When CsBeP [P63/mmc] is calculated with PBEsol, the elastic constant C33 is 94.85 GPa, the elastic constant C44 is 20.86 GPa, the Poisson's ratio (Hill average) is 0.202, the longitudinal speed of sound in a polycrystal is 4.697 km/s, the transverse speed of sound in a polycrystal is 2.872 km/s and the elastic Debye temperature is 329.6 K.
We ran HSE06 on AsAuLa [#194] and found that its elastic constant C33 is 113.2 GPa, its elastic constant C44 is 47.68 GPa, its Poisson's ratio (Hill average) is 0.279, its longitudinal speed of sound in a polycrystal is 4.001 km/s, its transverse speed of sound in a polycrystal is 2.216 km/s and its elastic Debye temperature is 255.6 K.
When HfPtZr [#129] is calculated with HSE06, the elastic constant C33 is 170.1 GPa, the elastic constant C44 is 82.25 GPa, the Poisson's ratio (Hill average) is 0.316, the longitudinal speed of sound in a polycrystal is 4.264 km/s, the transverse speed of sound in a polycrystal is 2.213 km/s and the elastic Debye temperature is 273.4 K.
We ran PBEsol+SOC on Br$_{6}$INa [#148] and found that its elastic constant C33 is 22.16 GPa, its elastic constant C44 is 4.58 GPa, its Poisson's ratio (Hill average) is 0.320, its longitudinal speed of sound in a polycrystal is 2.175 km/s, its transverse speed of sound in a polycrystal is 1.120 km/s and its elastic Debye temperature is 117.7 K.